First-principles data

Li3As (P6/mmm), (11-20) surface, 4.5 Å film
functional: r2SCAN+D3(BJ)
remark: doubtful: it includes the strain energy of another functional's geometry
γ$_{surf}$: 0.54 J m-2

sinoite (Si$_2$N$_2$O), (010) surface plane, slab thickness = 8.3 Å
functional: PBEsol
remark: doubtful: it includes the strain energy of another functional's geometry
γ$_{surf}$: 2.15 J m-2

HfTa2Si6 (C222), (001) surface, 19.9 Å film
functional: PBE
remark: doubtful: it includes the strain energy of another functional's geometry
γ$_{surf}$: 2.34 J m-2

HfTiSi4 (Amm2), (010) surface, 5.4 Å film
functional: PET-OMAD-S (machine-learned potential)
γ$_{surf}$: 2.11 J m-2

TaW$_3$ (R$\bar{3}$m), (0001) surface plane, slab thickness = 3.7 Å
functional: EAM (force field)
γ$_{surf}$: 3.06 J m-2

Ti$_3$CN$_2$ (I4/mmm), (001) surface plane, slab thickness = 6.4 Å
functional: PET-MAD-S 1.6 (machine-learned potential)
γ$_{surf}$: 1.38 J m-2

GaAlAsSb (P3m1), (11$\bar{2}$0) surface plane, slab thickness = 4.2 Å
functional: r2SCAN
γ$_{surf}$: 0.51 J m-2

ordered Ta$_{0.5}$Nb$_{0.5}$C (P4/mmm), (110) surface plane, slab thickness = 6.7 Å
functional: LDA
remark: doubtful: it includes the strain energy of another functional's geometry
γ$_{surf}$: 2.03 J m-2

Ta2NbGe6 (C222), (001) surface, 20.5 Å film
functional: PET-OMAD-S (machine-learned potential)
γ$_{surf}$: 1.75 J m-2

ordered Mg$_{0.5}$Hg$_{0.5}$S (P4/mmm), (110) surface plane, slab thickness = 13.6 Å
functional: r2SCAN
γ$_{surf}$: 0.33 J m-2

Ga$_2$CO (R3m), (11$\bar{2}$0) surface plane, slab thickness = 6.6 Å
functional: SevenNet-l3i5 (machine-learned potential)
γ$_{surf}$: 1.16 J m-2

TaGeC$_2$ (P6$_3$mc), (10$\bar{1}$0) surface plane, slab thickness = 5.6 Å
functional: PBE
remark: doubtful: it includes the strain energy of another functional's geometry
γ$_{surf}$: 1.62 J m-2

cubic BAs (F$\bar{4}$3m), (110) surface plane, slab thickness = 15.2 Å
functional: LDA
remark: doubtful: it includes the strain energy of another functional's geometry
γ$_{surf}$: 1.82 J m-2

C14 MgZn$_2$, (10$\bar{1}$0) surface plane, slab thickness = 8.9 Å
functional: SevenNet-0 (machine-learned potential)
γ$_{surf}$: 0.66 J m-2

TiTaGe$_2$Si$_2$ (F222), (110) surface plane, slab thickness = 4.2 Å
functional: MACE-MPA-0 (machine-learned potential)
γ$_{surf}$: 1.21 J m-2

MgSiO3 (C2/m), (100) surface, 18.5 Å film
functional: rigid-ion Morse (force field)
γ$_{surf}$: 0.89 J m-2